{"compound": "PtGe3Se2Te2", "space_group": "C2/m", "method": "PBEsol", "density of states within about 0.2 eV of the Fermi level [states/eV per atom]": 0.435}
{"compound": "Ca2NI", "space_group": "R-3m", "system": "-2% uniaxial deformation along [11-20]", "method": "PBEsol", "energy relative to the unstrained cell [meV/atom]": 3.052, "uniaxial stress, positive in tension [GPa]": -2.238}
{"compound": "BaAgAs", "space_group": "P63/mmc", "system": "+3% biaxial strain in the (10-10) plane, other dimensions held", "method": "HSEsol", "calculated band gap [eV]": 0.26}
{"compound": "Y2CdSe4", "space_group": "P3m1", "system": "at 1 GPa", "method": "B3LYP", "calculated band gap [eV]": 1.42}
{"compound": "MnFePd3Ni3", "space_group": "Amm2", "method": "LDA", "net magnetic moment [μB per atom]": 1.16}
{"compound": "BaTeF6", "space_group": "Fdd2", "system": "-1% uniaxial deformation along [010]", "method": "PET-OMat-S (machine-learned potential)", "energy relative to the unstrained cell [meV/atom]": 0.260, "uniaxial stress, positive in tension [GPa]": -0.501}
{"compound": "Pb2ZrTaO6", "space_group": "P4/mmm", "system": "-0.75% (001) biaxial strain", "method": "SevenNet-l3i5 (machine-learned potential)", "energy relative to the unstrained cell [meV/atom]": 1.628, "mean in-plane stress, positive in tension [GPa]": -2.467}
{"compound": "ordered Ge0.25Si0.75O2", "space_group": "C2", "system": "+2.4% [010] uniaxial strain, lateral dimensions fixed", "method": "PBE+D3(BJ)", "calculated band gap [eV]": 4.81}
{"compound": "CeCu2SiGe", "space_group": "I4mm", "system": "+1.6% biaxial strain in the (100) plane, other dimensions held", "method": "PBEsol", "remark": "doubtful", "density of states within about 0.2 eV of the Fermi level [states/eV per atom]": 1.156, "spin polarisation near the Fermi level [%]": 59.13, "energy relative to the unstrained cell [meV/atom]": 7.584}
{"compound": "wurtzite AlP", "space_group": "P63mc", "experiment": "AlP (F-43m): smallest direct gap 3.6 eV (298 K, at zone centre)", "method": "GW (G₀W₀@PBE)", "calculated smallest direct gap [eV]": 3.310}
{"compound": "Al3V3N8", "space_group": "Pm", "system": "+1.5% biaxial strain in the (100) plane", "method": "SevenNet-l3i5 (machine-learned potential)", "volume [Å³ per atom]": 12.2}
{"compound": "HfSiO4", "space_group": "Cmmm", "experiment": "HfSiO4 (amorphous): band gap 6.0 eV", "method": "HSE06@PBE", "calculated band gap [eV]": 3.71}